DFT results

tetragonal Ti₄Ni₄In₂SbAs (I-4) by r²SCAN+rVV10 => m_h* (harmonic average over directions) 0.887 m0
ZnTiF6 (Fm-3m) by PBEsol+U (remark: doubtful) => m_h* (harmonic average over directions) 1.198 m0
Mg2Zn3O5 (I-4m2) by DFT-PBEsol => m_h* (harmonic average over directions) 0.908 m0, isotropic shear modulus μ (Hill approximation) 41.57 GPa, VRH Young's modulus 113.1 GPa, elastic constant C11 214.3 GPa, elastic constant C12 72.41 GPa
trigonal KCu₃S₂ (P-3m1) by DFT-PBEsol => m_h* (harmonic average over directions) 0.597 m0, isotropic shear modulus μ (Hill approximation) 11.57 GPa, VRH Young's modulus 28.99 GPa, elastic constant C11 47.25 GPa, elastic constant C12 16.44 GPa
monoclinic B₃PAsSb (Cm) by DFT-r2SCAN => m_h* (harmonic average over directions) 0.240 m0
tetragonal CaZnSi₂N₄ (I-4) by HLE17 (remark: doubtful) => m_h* (harmonic average over directions) 3.763 m0
monoclinic Mg₃Be₂CdTe₆ (Cm) by DFT-r2SCAN => m_h* (harmonic average over directions) 0.456 m0, maximum zone-centre vibrational frequency of the computational cell 429.7 cm-1, formation energy referenced to the P31m phases of Be₅CdTe₆ and Mg₅CdTe₆ 40.58 meV/atom
monoclinic yttrium orthoniobate (YNbO₄) (P2/c) by DFT-PBEsol => m_h* (harmonic average over directions) 1.718 m0, isotropic shear modulus μ (Hill approximation) 69.91 GPa, VRH Young's modulus 183.2 GPa, maximum zone-centre vibrational frequency of the computational cell 794.6 cm-1, Poisson's ratio (Hill) 0.310, longitudinal sound speed in the polycrystalline material 6.699 km s⁻¹
rhombohedral Ba₃Bi₂Se₆ (R-3m) by rVV10 => m_h* (harmonic average over directions) 0.801 m0, isotropic shear modulus μ (Hill approximation) 20.86 GPa, VRH Young's modulus 53.26 GPa, elastic constant C11 70.70 GPa, elastic constant C12 22.29 GPa
hexagonal LiSrAs (P-6m2) by TASK => m_h* (harmonic average over directions) 0.582 m0
monoclinic K₂ScSbTe₃S (Pm) by DFT-r2SCAN => m_h* (harmonic average over directions) 1.046 m0, maximum zone-centre vibrational frequency of the computational cell 246.8 cm-1, formation energy referenced to the P2/m phases of K₂ScSbTe₄ and K₂ScSbS₄ 25.90 meV/atom
monoclinic LaYMo₂N₆ (Pm) by DFT-PBEsol (remark: doubtful) => m_h* (harmonic average over directions) 1.337 m0
tetragonal In₃P₂Sb (I-4m2) by DFT-r2SCAN => m_h* (harmonic average over directions) 0.077 m0
BiSbO4 (Cm) by r²SCAN+D3(BJ) => m_h* (harmonic average over directions) 1.224 m0
tetragonal Mg₂PbSiP₄ (I-4) by mTASK => m_h* (harmonic average over directions) 0.429 m0
orthorhombic Y₂S₂Se (Immm) by optB88-vdW => m_h* (harmonic average over directions) 0.664 m0
NbVO5 (P4/nmm) by TASK => m_h* (harmonic average over directions) 2.176 m0
tetragonal RbNaMg₂Sb₂ (P4mm) by PBEsol+D3(BJ) (remark: doubtful) => m_h* (harmonic average over directions) 0.484 m0
tetragonal Rb₂CdF₄ (I4/mmm) by r²SCAN+D3(BJ)-ATM => m_h* (harmonic average over directions) 0.992 m0
rhombohedral KScTe₂ (R-3m) by DFT-r2SCAN => m_h* (harmonic average over directions) 0.315 m0
monoclinic scandium orthophosphate (ScPO₄) (P2/c) by vdW-DF => m_h* (harmonic average over directions) 1.937 m0
cubic Sr₂ScPO₆ (Fm-3m) by DFT-PBEsol (remark: doubtful) => m_h* (harmonic average over directions) 1.166 m0
tetragonal ScInN₂ (I4₁/amd) by DFT-r2SCAN => m_h* (harmonic average over directions) 0.557 m0, isotropic shear modulus μ (Hill approximation) 120.6 GPa, VRH Young's modulus 300.5 GPa, elastic constant C11 316.4 GPa, elastic constant C12 128.2 GPa
BSeF (P3m1) by rev-vdW-DF2 (remark: doubtful) => m_h* (harmonic average over directions) 0.338 m0
tetragonal Fr₂K₂OI₂ (I4/mmm) by DFT-PBEsol (remark: doubtful) => m_h* (harmonic average over directions) 1.785 m0
rhombohedral Ba₂CaB₂O₆ (R-3m) by DFT-r2SCAN => m_h* (harmonic average over directions) 1.606 m0
orthorhombic Zn₃SSeTe (Imm2) by revTPSS => m_h* (harmonic average over directions) 0.265 m0
monoclinic Li₂AcAlTe₂SeS (Cm) by DFT-PBEsol => m_h* (harmonic average over directions) 0.581 m0, isotropic shear modulus μ (Hill approximation) 21.39 GPa, VRH Young's modulus 54.70 GPa, maximum zone-centre vibrational frequency of the computational cell 424.6 cm-1, formation energy referenced to the Cm phases of Li₂AcAlSe₃S and Li₂AcAlTe₃S -0.486 meV/atom, Poisson's ratio (Hill) 0.279
rhombohedral SrCaS₂ (R-3m) by DFT (LDA) => m_h* (harmonic average over directions) 0.486 m0
trigonal CaBiAsO₆ (P312) by TASK => m_h* (harmonic average over directions) 3.984 m0
triclinic MgZn₂SSeTe (P1) by DFT-r2SCAN (remark: doubtful) => m_h* (harmonic average over directions) 0.597 m0
monoclinic BaAg₂SiTeS₂Se (Cm) by DFT-PBEsol => m_h* (harmonic average over directions) 0.411 m0, maximum zone-centre vibrational frequency of the computational cell 513.7 cm-1